| Crystal | Space group | Method | Remark | Magnetic moment [μ_B/atom] |
|---|---|---|---|---|
| calcium yttrium telluride (CaY2Te7) | Cmmm | r2SCAN+rVV10 | - | 0.0 |
| silver zinc fluoride (AgZnF3) | R-3c | HSE06 | - | 0.0 |
| BaAcTe2F3 | P4mm | r2SCAN+rVV10 | - | 0.0 |
| K2LiBAs2 | Immm | r2SCAN+rVV10 | - | 0.0 |
| aluminum tin fluoride (AlSnF5) | P4 | r²SCAN | - | 0.0 |
| barium nickel antimonide (BaNiSb) | P-6m2 | r²SCAN | the magnetic order is undecided | 0.1 |
| sodium barium bismuth fluoride (NaBaBiF6) | P3 | r²SCAN | - | 0.0 |
| rubidium potassium cobalt hydride (RbKCoH5) | Imma | r²SCAN | - | 0.0 |
| MgTiN2 | R-3m | r²SCAN | - | 0.0 |
| Li2CoF4 | C2/m | PBE+U | - | 0.0 |
| zinc-blende silver iodide | - | LDA | - | 0.0 |
| copper platinum sulfide (CuPt2S4) | P2/m | r²SCAN | - | 0.0 |
| Ca2BiO2Br3 | Cmcm | PBE+D3 | - | 0.0 |
| thallium actinium telluride (TlAcTe2) | R3m | r2SCAN+rVV10 | - | 0.0 |
| potassium tetrabromoplatinate(II) | P4/mmm | rev-vdW-DF2 | - | 0.0 |
| LiInS2 | Cmmm | PBEsol | - | 0.0 |
| calcium platinum silicide (CaPtSi) | I41md | r²SCAN | - | 0.0 |
| alpha-TeI | P-1 | r2SCAN+D4 | - | 0.0 |
| SrCa3Pt intermetallic | I4mm | r²SCAN | - | 0.0 |
| AgICl2 | Ibam | r2SCAN+D4 | - | 0.0 |
| ScNbO4 | I41/amd | r²SCAN | - | 0.0 |
| Zr2N2ICl | C2/m | r2SCAN+rVV10 | - | 0.0 |
| tetragonal strontium magnesium molybdate | - | r2SCAN+U | - | 0.0 |
| aluminium vanadate | I41/a | r²SCAN | - | 0.0 |
| potassium lead beryllium fluoride (K2PbBe2F8) | R-3m | r²SCAN | - | 0.0 |
| Li3Ge4Br11 | P-1 | r²SCAN | - | 0.0 |
| cesium zirconium fluoride (CsZrF5) | P4/m | r2SCAN+rVV10 | - | 0.0 |
| Hg3SbO2F6 | R-3m | r2SCAN+rVV10 | - | 0.0 |
| Th3Tc3Ga8 intermetallic | Immm | r²SCAN | - | 0.0 |
| NaPb6Sn intermetallic | P4/mmm | r2SCAN+rVV10 | - | 0.0 |
| Ni3Zn2 intermetallic | I4/mmm | r²SCAN | - | 0.0 |
| SZO | P4mm | r²SCAN | - | 0.0 |